We ran r2SCAN+rVV10 on K3Se6Sn2U (space group #12) and found that its magnetic moment per atom is 0.00 μ_B/atom.

When Se6Sn3Y (space group #11) is calculated with r2SCAN+rVV10, the first-neighbor distance r(Sn–Se) is 2.65 Å and the first-neighbor distance r(Y–Se) is 2.93 Å.